Simulation summary

| Crystal | Case | Theory | Electron affinity [eV] |
|---|---|---|---|
| gallium monosulfide | sulfur-site arsenic in a sheet, 1/18 substitution | GGA-PBEsol | 5.69 |